Simulation summary

compound; method; remark; result
film of P-3m1 HfS₂ (0001) on Fm-3m Li₂Se (111); r2SCAN+rVV10; -; "interface separation energy 0.282 J/m2; shortest nearest-neighbor distance across the interface 2.83 Å; interfacial dipole energy 0.594 eV"
P63/mmc GaS(0001) on Fd-3m Si(110); r2SCAN+rVV10; -; "interface separation energy 0.197 J/m2; shortest nearest-neighbor distance across the interface 3.39 Å; interfacial dipole energy -0.219 eV"
film of Im-3m Nb (110) on I4₁/a SrWO₄ (001), lattice match 4; r2SCAN+rVV10; this method failed a lab check: work of separation; interface separation energy 1.55 J/m2
Pm-3m RuAl(110) on Fm-3m Au(111); r2SCAN+rVV10; -; "interface separation energy 3.06 J/m2; shortest nearest-neighbor distance across the interface 2.53 Å; ΔΦ (RuAl relative to Au) -0.433 eV"
film of Im-3m Ta (110) on Cc BiScO₃ (010); r2SCAN+rVV10; this method failed a lab check: work of separation; interface separation energy 3.79 J/m2
film of Fm-3m LaTe (100) on P4₂/mnm MgF₂ (100); r2SCAN+rVV10; this method failed a lab check: work of separation; interface separation energy 0.677 J/m2
Pmmn TaNi3(100) on I-42m V3S(101); r2SCAN+rVV10; -; "interface separation energy 4.18 J/m2; shortest nearest-neighbor distance across the interface 2.22 Å; ΔΦ (TaNi₃ relative to V₃S) 0.656 eV"
film of P-31m BaSb₂O₆ (11-20) on Pnnm FeSe₂ (001); r2SCAN+rVV10; -; "interface separation energy 1.38 J/m2; shortest nearest-neighbor distance across the interface 1.85 Å; interfacial dipole energy -0.343 eV"
Fm-3m Au(111) on P42/mnm TaO2(100); r2SCAN+rVV10; -; "interface separation energy 0.863 J/m2; shortest nearest-neighbor distance across the interface 2.82 Å; ΔΦ (Au relative to TaO₂) 0.988 eV"
film of Pm-3n V₃Si (100) on Pm-3n V₃Ge (100); r2SCAN+rVV10; -; "interface separation energy 5.76 J/m2; shortest nearest-neighbor distance across the interface 2.31 Å; ΔΦ (V₃Si relative to V₃Ge) 0.698 eV"
film of Fd-3m Si (100) on Fm-3m LiF (100); r2SCAN+rVV10; -; "interface separation energy 0.326 J/m2; shortest nearest-neighbor distance across the interface 2.58 Å; interfacial dipole energy 1.55 eV"
film of I4/mmm In (001) on Pbca HfO₂ (010); r2SCAN+rVV10; this method failed a lab check: work of separation; interface separation energy 0.759 J/m2